Calculated properties

We ran r²SCAN on cubic CuAuBe₄ (space group F4̄3m) and found that its average QTAIM atomic volume of Cu is 12.2 Å³, its average QTAIM atomic volume of Au is 23.7 Å³ and its average QTAIM atomic volume of Be is 2.5 Å³. We ran r2SCAN+rVV10 on orthorhombic Ca₂Pd₃Bi₅ (space group Cmc2₁) and found that its average QTAIM atomic volume of Ca is 14.9 Å³, its average QTAIM atomic volume of Pd is 23.1 Å³ and its average QTAIM atomic volume of Bi is 29.8 Å³.